First-principles data

ωB97X-D3(BJ) predicts that the initial complex formed by CuI and Si2Cl6 en route to Cu(SiCl3) and SiCl3I via gas-phase silylation (singlet state) has a distance between the Si and I atoms that become bonded in the reaction of 5.44 Å and a Mayer bond order of the new Si–I bond made by the reaction of 0.00.